Computed values

Q: What does PBEsol on HSE06 geometries give for N on O's site next to N on O's site in beta-Ga2O3 (space group C2/m) (charge -1, spin 1/2, on the O site with 3 Ga at a mean 1.87 Å and the O site with 3 Ga at a mean 1.87 Å, about C2h symmetry, nucleus: Ga with 1 N at 1.90 Å and 5 O at 1.97 to 2.15 Å, 1.9 Å from the atom with the most spin, mean of 2 alike) (remark: this charge is never the stable one; the isotropic part lacks core polarization)?
A: The isotropic ⁶⁹Ga hyperfine coupling a is -72.3 MHz and the axial ⁶⁹Ga hyperfine coupling b (A∥ = a + 2b) is 2.12 MHz.